crystal, space group, method, electronic DOS in a window of about ±0.2 eV centered on the Fermi energy [states/eV per atom]
L12 ScGa3, Pm-3m, r2SCAN+rVV10, 0.409